Simulation summary

Crystal	Space group	System	Functional	Remark	Result
α-quartz SiO2	P3221	C on Si's site next to Sn on Si's site, charge 0, C1 symmetry, local vibrational mode: the highest of 5, in a phonon gap	r²SCAN	the structure may be metastable in r2SCAN	fraction of the mode's kinetic energy localized on the defect's C atom 0.36; fraction of the mode's kinetic energy on a nearby O atom (larger contribution of 2 such atoms) 0.24; kinetic energy fraction of the mode localized on a Si atom near the defect 0.09; modal KE fraction (nearby O, lower value of 2) 0.07; fractional contribution to the mode's kinetic energy from the larger contributor of 2 oxygen atoms 1.39 Å from the defect's carbon 0.06; proportion of the vibrational mode's kinetic energy carried by an O neighbour 1.39 Å away from the C of the defect (lesser share of 2 such neighbours) 0.05
β-silicon nitride	-	complex formed by N-site O and Si-site C, charge +1, Cs symmetry, local vibrational mode: the 3rd highest of 3, in a phonon gap	r²SCAN	may lie within the host's longitudinal optical band	fraction of the mode's kinetic energy on one N atom 1.38 Å from the defect C atom 0.04
diamond cubic silicon	-	O interstitial, charge 0, C2 symmetry, local vibrational mode: the highest of 2, an asymmetric Si-O-Si stretch	r²SCAN	-	fraction of the mode's kinetic energy localized on the defect's O atom 0.81; greater of the fractional contributions to the mode kinetic energy from the 2 Si neighbours 1.61 Å away from the O of the defect 0.10; lower of the kinetic energy distribution (KED) fractions for the 2 silicon atoms 1.61 Å from the defect's oxygen 0.10; displacement angle θ relative to ⟨111⟩ (defect O) 0 deg
monoclinic HfO2	P21/c	Mg on Hf's site, charge 0, C1 symmetry, local vibrational mode: the only one, mainly a stretch of O-O	r²SCAN	may lie within the host's longitudinal optical band	fraction of the mode's kinetic energy localized on the defect's O atom 0.51; squared amplitude of the normalized mass-weighted eigenvector on one O atom at a distance of 1.49 Å from the defect O 0.49
diamond-cubic germanium	Fd3̄m	H interstitial, at the measured lattice, charge +1, D3d symmetry, local vibrational mode: the 2nd highest of 2, a bend or wag of H across its bonds to Ge and Ge, 2-fold degenerate	r²SCAN	less sure, as it changed much in a smaller cell	fraction of the mode's kinetic energy localized on the defect's H atom 0.85
zinc blende Si₀.₅Ge₀.₅	-	complex formed by the O interstitial and the F interstitial, an ordered alloy, charge -1, Cs symmetry, local vibrational mode: the 4th highest of 7 found about its light atoms, mostly of atoms other than the defect's O and F	r²SCAN	the defect has a further local mode, which wasn't calculated	kinetic energy distribution (KED) fraction for one silicon atom 1.63 Å from the defect's oxygen 0.75; fraction of the mode's kinetic energy on a nearby Ge atom (larger contribution of 2 such atoms) 0.07; modal KE fraction (nearby Ge, lower value of 2) 0.07
InGaZnO4	P2/m	Si on Ga's site next to Si on Ga's site, Ga and Zn ordered in rows, charge +2, Ci but nearly C2h symmetry, local vibrational mode: the 4th highest of 8	r²SCAN	-	5th largest fractional contribution to the kinetic energy of the mode among the 6 oxygen atoms 1.66 Å from the defect's silicon atom 0.09; 6th largest fractional contribution to the kinetic energy of the mode among the 6 oxygen atoms 1.66 Å from the defect's silicon atom 0.09
wurtzite aluminum nitride	P6₃mc	complex formed by the H interstitial and Al-site Ga, charge +1, Cs symmetry, local vibrational mode: the only one, mainly a stretch of N-H	r²SCAN	the structure may be metastable in r2SCAN	fraction of the mode's kinetic energy localized on the defect's H atom 0.94; fraction of the mode's kinetic energy on one N atom 1.01 Å from the defect H atom 0.06; tilt of the defect H atom's oscillation direction away from the c-axis 1 deg
monoclinic ordered Hf₀.₅Zr₀.₅O₂	Pc	complex formed by Hf-site Sr and O-site C, polar orthorhombic phase, Hf and Zr in alternate (001) planes, charge +4, at a 3-fold site of O, C1 symmetry, local vibrational mode: the 3rd highest of 5, mostly of atoms other than the defect's C	r²SCAN	the structure changed as it relaxed	fraction of the mode's kinetic energy on one O atom 1.29 Å from the defect C atom 0.36; fraction of the mode's kinetic energy on one O atom 1.28 Å from the defect C atom 0.35; fraction of the mode's kinetic energy on one O atom 1.27 Å from the defect C atom 0.28
monoclinic zirconia	P2₁/c	complex formed by the H interstitial and the H interstitial, charge 0, C1 symmetry, local vibrational mode: the 3rd highest of 4, a rattling of H2 mixed with its rotation, which is far from harmonic	r²SCAN	-	fractional contribution of one of the defect's two hydrogen atoms to the kinetic energy of the mode 0.92; proportion of the vibrational mode's kinetic energy carried by the other atom of the defect's H pair 0.05
beta-gallium oxide	-	complex formed by an O self-interstitial and the H interstitial, charge -1, C1 but nearly Cs symmetry, local vibrational mode: the highest of 5, mainly a stretch of O-H	r²SCAN	-	fraction of the mode's kinetic energy localized on the defect's H atom 0.94; fraction of the mode's kinetic energy localized on the defect's O atom 0.06
4H-silicon carbide	-	complex formed by the H interstitial and Si-site B, 4H polytype, charge 0, C3v symmetry, local vibrational mode: the highest of 3, mainly a stretch of C-H	r²SCAN	-	fraction of the mode's kinetic energy localized on the defect's H atom 0.94; kinetic energy distribution (KED) fraction for one carbon atom 1.09 Å from the defect's hydrogen 0.06; tilt of the defect H atom's oscillation direction away from the c-axis 0 deg
alpha-Al2O3	R-3c	C on Al's site next to interstitial H, charge +2, C1 symmetry, local vibrational mode: the 3rd highest of 6	r²SCAN	may depend on the cell's size and k-points	fraction of the mode's kinetic energy localized on the defect's C atom 0.74; fractional contribution to the mode's kinetic energy from the largest contributor of 3 oxygen atoms 1.29 Å from the defect's carbon 0.15; KE(O)/KE(mode) for O at 1.29 Å from defect C (2nd highest ratio of 3 such atoms) 0.05; kinetic energy distribution (KED) fraction for the 3rd most contributing of 3 O atoms located 1.29 Å from the defect C 0.04; tilt of the defect C atom's oscillation direction away from the c-axis 90 deg
2H-molybdenum disulfide	P6₃/mmc	complex formed by the H interstitial and the H interstitial, 2H polytype, at the measured lattice, charge 0, Ci symmetry, local vibrational mode: the 3rd highest of 4, mainly a rattling of the whole H2 molecule	r²SCAN	-	fractional contribution of one of the defect's two hydrogen atoms to the kinetic energy of the mode 0.45; proportion of the vibrational mode's kinetic energy carried by the other atom of the defect's H pair 0.45; angle of the mode eigenvector to the crystallographic c axis at the second of the defect's two hydrogen atoms 86 deg
wurtzite GaN	P63mc	Fe on Ga's site next to interstitial H, charge 0, Cs symmetry, local vibrational mode: the highest of 4, mainly a stretch of N-H	r²SCAN	-	fraction of the mode's kinetic energy localized on the defect's H atom 0.94; fraction of the mode's kinetic energy on one N atom 1.03 Å from the defect H atom 0.06; tilt of the defect H atom's oscillation direction away from the c-axis 71 deg
wurtzite zinc oxide	-	O self-interstitial, charge 0, C1 but nearly Cs symmetry, local vibrational mode: the 3rd highest of 4, an asymmetric Zn-O-Zn stretch	r²SCAN	may lie within the host's longitudinal optical band	fraction of the mode's kinetic energy localized on the defect's O atom 0.70; greater of the fractional contributions to the mode kinetic energy from the 2 Zn neighbours 1.94 Å away from the O of the defect 0.03; lower of the kinetic energy distribution (KED) fractions for the 2 zinc atoms 1.94 Å from the defect's oxygen 0.03; tilt of the defect O atom's oscillation direction away from the c-axis 89 deg
c-indium oxide	-	complex formed by O-site C and In-site Al, charge +2, C1 symmetry, local vibrational mode: the 3rd highest of 7	r²SCAN	the structure may be metastable in r2SCAN	fractional contribution to the mode's kinetic energy from the larger contributor of 2 oxygen atoms 1.28 Å from the defect's carbon 0.34; proportion of the vibrational mode's kinetic energy carried by an O neighbour 1.28 Å away from the C of the defect (lesser share of 2 such neighbours) 0.33; fraction of the mode's kinetic energy localized on the defect's C atom 0.20; fraction of the mode's kinetic energy localized on the defect's Al atom 0.12
CuAu-I ordered InGaAs2	P-4m2	Si on Ga's site next to interstitial H, In and Ga in alternate (001) planes (the real alloy is mostly random), charge 0, Cs symmetry, local vibrational mode: the highest of 5, mainly a stretch of Si-H	r²SCAN	-	fraction of the mode's kinetic energy localized on the defect's H atom 0.97; fraction of the mode's kinetic energy localized on the defect's Si atom 0.03; tilt of the defect H atom's oscillation direction away from the c-axis 52 deg
rock salt magnesium oxide	-	complex formed by the H interstitial and O-site N, charge 0, C3v symmetry, local vibrational mode: the 2nd highest of 2, a bend or wag of H across its bond to N, 2-fold degenerate	r²SCAN	-	fraction of the mode's kinetic energy localized on the defect's H atom 0.94
cubic gallium arsenide	-	complex formed by the H interstitial and As-site Si, charge 0, nearly C3v symmetry, local vibrational mode: the highest of 6, mainly a stretch of Si-H	r²SCAN	-	fraction of the mode's kinetic energy localized on the defect's H atom 0.98; displacement angle θ relative to ⟨111⟩ (defect H) 0 deg
2H-WSe2	P63/mmc	P on Se's site next to a vacancy of Se, 2H polytype, at the measured lattice, charge 0, C3v symmetry, local vibrational mode: the highest of 2	r²SCAN	-	fraction of the mode's kinetic energy localized on the defect's P atom 0.83; mode KE fraction on one W at 2.35 Å from defect P (max. of 3 values) 0.06; squared amplitude of the normalized mass-weighted eigenvector on a W atom 2.35 Å from the defect P, 2nd largest of 3 such values 0.05; fraction of the mode's kinetic energy on a W atom 2.35 Å from the defect's P atom (3rd largest fraction among 3 such atoms) 0.05; tilt of the defect P atom's oscillation direction away from the c-axis 3 deg
zinc blende ZnTe	-	complex formed by the H interstitial and Te-site N, charge 0, C3v symmetry, local vibrational mode: the 4th highest of 5	r²SCAN	-	fraction of the mode's kinetic energy localized on the defect's N atom 0.78; fraction of the mode's kinetic energy localized on the defect's H atom 0.05; mode KE fraction on one Zn at 2.00 Å from defect N (max. of 3 values) 0.05; squared amplitude of the normalized mass-weighted eigenvector on a Zn atom 2.00 Å from the defect N, 2nd largest of 3 such values 0.05; fraction of the mode's kinetic energy on a Zn atom 2.00 Å from the defect's N atom (3rd largest fraction among 3 such atoms) 0.05; displacement angle θ relative to ⟨111⟩ (defect N) 0 deg